Pt2SSe2Te, sheet by LDA (remark: doubtful) -> electron affinity 5.02 eV
MoSe2, sheet by HSE06 -> electron affinity 3.83 eV
GeSb2SeTe3, 2D slab, +2% in-plane biaxial strain by HSE06@PBE (remark: doubtful) -> electron affinity 3.96 eV
WMo3O12, sheet, +2% biaxial strain in its plane by PBE (remark: doubtful) -> electron affinity 6.74 eV
indium(II) sulfide, 2D slab, εyy = +3.2%, other strain components zero, y in-plane and ⊥ shortest lattice vector by r2SCAN -> electron affinity 4.60 eV
Bi2O2ClBr, sheet by PBEsol -> electron affinity 4.72 eV
ordered Sn0.5Si0.5SSe, 2D slab, in the unit cell of SnGeS2Se2 by PBE (remark: doubtful) -> electron affinity 5.94 eV
ordered W0.5Mo0.5O3, 2D slab, +1% in-plane uniaxial strain perpendicular to the shortest lattice vector by HSE06@PBE (remark: doubtful) -> electron affinity 6.88 eV
GeSnS2Se2, sheet, +1.2% uniaxial strain along a shortest lattice vector by HSEsol -> electron affinity 5.51 eV
SnSSe, 2D slab by PBEsol (remark: doubtful) -> electron affinity 5.09 eV
ordered W0.5Mo0.5S2, 2D slab by PBEsol -> electron affinity 4.19 eV
GaTe, sheet, on the lattice of GaSe by PBEsol -> electron affinity 3.71 eV